Computed values

Formula & Symmetry & System & measured & Functional & Remark & Result \\
\hline
L12 FePd$_{3}$ & - & iron-site rhodium (Rh$_\text{Fe}$), 1 in 8 & - & r2SCAN & - & average DOS within approximately ±0.4 eV of the Fermi level 0.779 states/eV per atom; degree of spin polarisation around E$_{F}$ -47.73 %; maximum site-projected spin moment 3.588 μB \\
Cs$_{4}$TeHI & I4mm, no. 107 & (100) surface, 8.5 Å film & - & HSE06 & - & calculated smallest direct gap 1.227 eV \\
Zr2NiAu3Al2 & P3m1 & - & - & r2SCAN+rVV10 & - & E$_{form}$ -0.6 eV per atom \\
Na$_{2}$Tl$_{3}$Br$_{5}$ & C2/m, no. 12 & (100) surface, 12.7 Å film & - & r2SCAN+SOC & doubtful: it includes the strain energy of another functional's geometry & surface energy per unit area 0.2 J m⁻² \\
Pd$_{4}$AuZn$_{5}$ & P4/mmm, no. 123 & (110) surface, 6.1 Å film & - & r2SCAN & - & work function 4.6 eV \\
stannite-type Cu$_{2}$CdSnSe$_{4}$ & - & tin-site aluminum (Al$_\text{Sn}$), 1 in 4 & - & HSE06 & doubtful: it includes the strain energy of another functional's geometry & substitution energy -0.8 eV \\
ordered ScTe$_{0.5}$S$_{0.5}$ & R3m, no. 160 & (11$\bar{2}$0) surface, 7.5 Å film & - & r2SCAN & - & average nearest-neighbor distance 2.580 Å; separation of the film's two opposite outermost atomic planes 6.559 Å; min. internuclear distance 2.449 Å \\
TiNbGe & I4/mmm & W substituting for Nb, 1 in 10 & - & SevenNet-l3i5 (machine-learned potential) & - & substitution energy 0.6 eV \\
SiP$_{2}$O$_{7}$ & P2$_{1}$/c, no. 14 & - & - & GW (G₀W₀@r2SCAN) & - & calculated largest energy gap near the Fermi level 8.839 eV; calculated HOMO-LUMO gap 8.839 eV \\
Ru$_{6}$Ge$_{2}$Si & P$\bar{6}$2m, no. 189 & - & - & r2SCAN+rVV10 & - & E$_{form}$ -0.1 eV per atom \\
TaMoO4 & Cmmm & (100) surface, 6.9 Å film & - & HISS & doubtful: it includes the strain energy of another functional's geometry & surface energy per unit area 0.9 J m⁻² \\
Sc$_{2}$Co$_{3}$Al & - & (10$\bar{1}$0)-oriented film, about 9 Å thick (on the ordered crystal's own axes) & - & PBEsol & - & a 5.008 Å; b 7.548 Å; average nearest-neighbor distance 2.445 Å; geometric thickness (center to center of the outermost atoms) 7.294 Å \\
Ta$_{2}$Nb$_{2}$MoSe$_{10}$ & R3m, no. 160 & neutral vacant tantalum site (Va$_\text{Ta}$) (site 2 of 2), 45-atom cell, from the pure elements & - & SOGGA & doubtful: it includes the strain energy of another functional's geometry & E$_{form}$ 4.6 eV \\
Y$_{2}$IrCoZn & Imm2, no. 44 & - & - & r2SCAN & - & average DOS within approximately ±0.4 eV of the Fermi level 0.619 states/eV per atom \\
D03 Mn$_{3}$Si & - & silicon-site iron (Fe$_\text{Si}$), 1 in 8 & - & rev-vdW-DF2 & doubtful: it includes the strain energy of another functional's geometry & substitution energy 2.3 eV \\
Mn$_{3}$Ge & Pm$\bar{3}$m, no. 221 & - & Mn3Ge (hexagonal, P63/mmc): ordered moment = 2 μB (for Mn, neutron diffraction) & LDA & - & average DOS within approximately ±0.4 eV of the Fermi level 1.233 states/eV per atom; degree of spin polarisation around E$_{F}$ 50.41 %; maximum site-projected spin moment 1.569 μB \\